Computed values

With HSE06 ΔSCF, we obtain for a Zr atom (bonded to 7 O at 1.97 to 2.54 Å; 2.2 Å from the defect's centre; 1.3 Å into the orthorhombic Hf0.5Zr0.5O2 from the interface) at an O vacancy (charge +2; 0.4 Å into the orthorhombic Hf0.5Zr0.5O2 from the interface) in a stack of orthorhombic Hf0.5Zr0.5O2(100) on amorphous SiO2 (remark: atoms' shifts narrowly missed their lab check; one small model of the interface; the alloy is an ordered stand-in; atoms move off their sites) a core-level Zr 3d binding-energy shift (relative to the mean line inside the orthorhombic Hf0.5Zr0.5O2 without the defect) of 0.12 eV.
With r2SCAN ΔSCF, we obtain for an O self-interstitial adjacent to a Ge atom occupying a Zr lattice site in monoclinic ZrO$_2$ (charge -2, on the O site with 3 Zr at 2.05 to 2.16 Å, atom: Zr with 8 O at 2.06 to 2.48 Å, 1.9 Å from the defect) (remark: such values missed their lab check, which had only other elements) a ΔBE(Zr 3d) vs. defect-free bulk of -0.66 eV, a Zr 3d initial-state CLS vs. defect-free bulk of -0.58 eV and a final-state term of the Zr 3d CLS (referenced to the defect-free bulk) of -0.08 eV.
Calculations on a Zr atom (bonded to 5 O at 2.04 to 2.48 Å; 2.5 Å from the defect's centre; 2.0 Å into the amorphous ZrO2 from the interface) at an O vacancy (charge 0; 3.1 Å into the amorphous ZrO2 from the interface) in a stack of amorphous ZrO2 on amorphous Al2O3 with HSE06 ΔSCF (remark: atoms' shifts narrowly missed their lab check; one small model of the interface; includes a wider rearrangement of the stack) yield an E$_B$ − ⟨E$_B$⟩ for Zr 3d (average taken inside the amorphous ZrO$_2$ without the defect) of -1.80 eV.
With r2SCAN ΔSCF, we obtain for C on O's site in HfZrO4 [Pc] (polar orthorhombic phase, Hf and Zr in alternate (001) planes, charge -2, on the O site with 2 Hf at 2.12 to 2.24 Å and 2 Zr at 2.15 to 2.26 Å, atom: Zr with 1 C at 2.10 Å and 6 O at 2.11 to 2.32 Å, 2.1 Å from the defect) (remark: such values missed their lab check, which had only other elements) a ΔBE(Zr 3d) vs. defect-free bulk of -1.63 eV, a Zr 3d initial-state CLS vs. defect-free bulk of -1.22 eV and a final-state term of the Zr 3d CLS (referenced to the defect-free bulk) of -0.41 eV.